When Rh₈Au (space group I4/mmm, #139) ((001)-plane biaxial strain: -3%) is calculated with r2SCAN, the density of states within about 0.2 eV of the Fermi energy is 1.490 states/eV per atom and the average in-plane stress (σxx + σyy)/2 (tensile > 0) is -13.88 GPa.
We ran PBEsol+SOC on MnTe (space group P4/nmm) (remark: not the ground state) and found that its density of states within about 0.2 eV of the Fermi energy is 0.903 states/eV per atom, its maximum site-projected spin moment is 1.832 μB and its maximum on-site orbital magnetic moment (absolute value) is 0.034 μB. In the lab, MnTe (NiAs type, P63/mmc) shows an ordered moment of 5 μB (for Mn).
When MoAu₃Te₄ (space group P4̄3m, #215) is calculated with LDA, the density of states within about 0.2 eV of the Fermi energy is 0.891 states/eV per atom, the degree of spin polarisation around EF is 18.87 % and the maximum site-projected spin moment is 0.348 μB.
When FePt2Ni (space group P4/mmm) (+0.75% biaxial strain in the (001) plane) is calculated with WC, the density of states within about 0.2 eV of the Fermi energy is 0.839 states/eV per atom, the average electron speed at the Fermi level is 3.325 10⁵ m/s, the degree of spin polarisation around EF is -57.22 % and the maximum site-projected spin moment is 3.226 μB.
When ScZr₈ (space group P6/mmm, #191) is calculated with PBEsol, the density of states within about 0.2 eV of the Fermi energy is 0.700 states/eV per atom, the Voigt–Reuss–Hill shear modulus is 52.21 GPa, the Hill Young's modulus EH is 132.8 GPa, the elastic constant C11 is 179.2 GPa, the elastic constant C12 is 66.71 GPa and the elastic constant C13 is 43.29 GPa.
When Zn₃CdS₂Se₂ (space group R3̄m, #166) is calculated with r²SCAN-L, the density of states within about 0.2 eV of the Fermi energy is 0.179 states/eV per atom.
When TcCuF6 (space group R-3) (+1.5% biaxial strain in the (0001) plane) is calculated with r2SCAN (remark: doubtful: the average over energy may be far from the value at the Fermi level itself, and can even change the other way), the density of states within about 0.2 eV of the Fermi energy is 1.517 states/eV per atom.
When Si (space group R3̄m, #166) is calculated with PBEsol, the density of states within about 0.2 eV of the Fermi energy is 0.426 states/eV per atom.
We ran r²SCAN+SOC on Ag₇Al (space group Fmmm, #69) (sheared by +3% between the [010] and [100] axes) and found that its density of states within about 0.2 eV of the Fermi energy is 0.273 states/eV per atom, its energy relative to the unstrained structure is 2.416 meV atom⁻¹ and its stress in shear is 1.546 GPa.
When PdAu2Zn2 (space group R-3m) is calculated with r²SCAN+SOC, the density of states within about 0.2 eV of the Fermi energy is 0.218 states/eV per atom.
We ran WC on V₅W₂Cr (space group I4/mmm, #139) (at a pressure of 12 GPa) and found that its density of states within about 0.2 eV of the Fermi energy is 1.054 states/eV per atom.
We ran r2SCAN on V3B4 (space group Immm) (-1.5% uniaxial strain along [001]) and found that its density of states within about 0.2 eV of the Fermi energy is 0.383 states/eV per atom, its energy relative to the unstrained structure is 3.913 meV atom⁻¹ and its axial stress under uniaxial loading (tensile positive) is -9.883 GPa.